Computed values

m-zirconium(IV) oxide, point defect W$_{Zr}$, most stable configuration of each charge state
functional: HSE06
remark: not checked against measurements
change in formation energy at a hydrostatic volume change of -1.5% (charge +2, Fermi level at the valence band top): -103 meV
change in formation energy at a hydrostatic volume change of +1.5% (charge +2, Fermi level at the valence band top): 63 meV
change in formation energy at -2% biaxial strain in the (001) plane (charge +2, Fermi level at the valence band top): -464 meV
change in formation energy at +2% biaxial strain in the (001) plane (charge +2, Fermi level at the valence band top): 245 meV
change in formation energy at -1% strain under uniaxial stress along [100] (charge +2, Fermi level at the valence band top): -98 meV
change in formation energy at +1% strain under uniaxial stress along [100] (charge +2, Fermi level at the valence band top): 94 meV

alpha-quartz silicon(IV) oxide (P3$_{2}$21), V$_{O}$–As$_{Si}$ complex, most stable configuration of each charge state
functional: HSE06
remark: not checked against measurements
change in formation energy at a hydrostatic volume change of -1.5% (charge -1, Fermi level at the valence band top): 16 meV
change in formation energy at a hydrostatic volume change of +1.5% (charge -1, Fermi level at the valence band top): -18 meV
change in formation energy at -2% biaxial strain in the (001) plane (charge -1, Fermi level at the valence band top): 41 meV
change in formation energy at +2% biaxial strain in the (001) plane (charge -1, Fermi level at the valence band top): -30 meV
change in formation energy at -1% strain under uniaxial stress along [100] in the most favourable orientation (charge -1, Fermi level at the valence band top): -19 meV
change in formation energy at +1% strain under uniaxial stress along [100] in the most favourable orientation (charge -1, Fermi level at the valence band top): -54 meV